Computed values

rev-vdW-DF2 predicts that the SiC/Ir(111) adsorption system has a smallest bond length between C of the adsorbate and Ir of the surface of 1.95 Å, a smallest bond length between Si of the adsorbate and Ir of the surface of 2.42 Å and a C–Si bond length in the adsorbate of 1.94 Å.